Computed values

rVV10 predicts that Pb3Sn3SeS5 (Cm, #8) has a volume of 27.8 Å³/atom.
SevenNet-l3i5 (machine-learned potential) predicts that ordered Cd0.5Zn0.5Se (R3m, #160) (-1% equibiaxial strain in (0001)) has a volume of 26.4 Å³/atom.
DFT-PBEsol gives CsKAg2ZrS4 (P2, #3) (+2.4% equibiaxial strain in (010)) an energy relative to the unstrained cell of 5.287 meV/atom and a mean in-plane stress, positive in tension of 1.246 GPa.
HSE06+D3 predicts that S (P3221) has a lattice constant a of 8.031 Å, a lattice constant c of 4.326 Å, a density of 1.983 g/cm³, a mean distance to the nearest neighbour of 2.041 Å, a shortest distance from S to its first shell of neighbours of 2.039 Å and a longest distance from S to its first shell of neighbours of 2.044 Å. In experiments on S (rhombic α, Fddd), the density is 2.07 g/cm³ (293 K).